{"compound": "Mg2Zn5S7", "space_group": "R3m", "method": "DFT-r2SCAN", "lowest optical phonon frequency at Γ (imaginary shown as negative) [cm^-1]": 34.70, "isotropic average of the lattice thermal conductivity tensor at room temperature [W/m·K]": 16.26, "in-plane (⊥ c) lattice thermal conductivity at room temperature [W/m·K]": 18.86, "phonon thermal conductivity along the c-axis at room temperature [W/m·K]": 11.06, "lattice thermal conductivity (κxx + κyy + κzz)/3 at room temperature with one isotope per element [W/m·K]": 17.05}
{"compound": "CsPbCO3F", "space_group": "P-6m2", "system": "+0.5% biaxial strain in the (0001) plane", "method": "DFT-PBEsol", "lowest optical phonon frequency at Γ (imaginary shown as negative) [cm^-1]": 31.18}
{"compound": "AlCu", "space_group": "P6/mmm", "system": "[1-100] axis strained uniaxially by -1.2%", "method": "EAM (force field)", "lowest optical phonon frequency at Γ (imaginary shown as negative) [cm^-1]": 102.9}
{"compound": "Ca2MgF6", "space_group": "I4/mmm", "method": "DFT-r2SCAN", "lowest optical phonon frequency at Γ (imaginary shown as negative) [cm^-1]": -50.04, "relative permittivity εr (electronic contribution, averaged over directions)": 2.201, "orientationally averaged refractive index in the long-wavelength limit": 1.484, "optical birefringence (extraordinary minus ordinary)": -0.023}
{"compound": "Cd3Zn2Te5", "space_group": "I-4m2", "method": "DFT-r2SCAN", "lowest optical phonon frequency at Γ (imaginary shown as negative) [cm^-1]": 31.04}
{"compound": "scheelite-type calcium molybdate", "space_group": "I4_1/a", "system": "+0.5% equibiaxial strain in (110)", "method": "DFT-PBEsol", "lowest optical phonon frequency at Γ (imaginary shown as negative) [cm^-1]": 103.8}
{"compound": "rock-salt titanium carbide", "system": "ε = +2% along [111], all other strain components zero", "method": "DFT-HSE06", "lowest optical phonon frequency at Γ (imaginary shown as negative) [cm^-1]": 499.8}
{"compound": "SiSSe", "space_group": "C2/m", "system": "-3% biaxial strain in the (001) plane", "method": "HSE06+D3", "lowest optical phonon frequency at Γ (imaginary shown as negative) [cm^-1]": 51.38}
{"compound": "Mg4Se3Te", "space_group": "R3m", "method": "PET-OMat-S (machine-learned potential)", "lowest optical phonon frequency at Γ (imaginary shown as negative) [cm^-1]": 32.46}
{"compound": "PbAg2SiS3Se", "space_group": "P1", "method": "DFT-HSE06", "lowest optical phonon frequency at Γ (imaginary shown as negative) [cm^-1]": 20.33}
{"compound": "LaSc3", "space_group": "Cmmm", "method": "DFT-PBEsol", "lowest optical phonon frequency at Γ (imaginary shown as negative) [cm^-1]": 74.62, "electron-phonon coupling constant λ": 0.655, "conduction-electron mean free path at room temperature [nm]": 2.122}
{"compound": "LaAgOSe", "space_group": "P4/nmm", "system": "[001] axis strained uniaxially by -2%", "method": "DFT-HSE06", "lowest optical phonon frequency at Γ (imaginary shown as negative) [cm^-1]": 46.87}
{"compound": "Sn2PbSi", "space_group": "P-6m2", "method": "SevenNet-l3i5 (machine-learned potential)", "remark": "doubtful: it relaxed to a cell whose proportions differ from the given one's by over 8%", "lowest optical phonon frequency at Γ (imaginary shown as negative) [cm^-1]": 17.98}
{"compound": "TaW5", "space_group": "Cmmm", "method": "DFT-r2SCAN", "lowest optical phonon frequency at Γ (imaginary shown as negative) [cm^-1]": 149.7}
{"compound": "InScAl3N5", "space_group": "R3m", "system": "[0001] axis strained uniaxially by +1.2%", "method": "DFT-r2SCAN", "lowest optical phonon frequency at Γ (imaginary shown as negative) [cm^-1]": 72.23, "relative permittivity εr (electronic contribution, averaged over directions)": 5.276, "orientationally averaged refractive index in the long-wavelength limit": 2.297}
{"compound": "BeCdSSe", "space_group": "Pmm2", "method": "DFT (LDA)", "lowest optical phonon frequency at Γ (imaginary shown as negative) [cm^-1]": 85.27}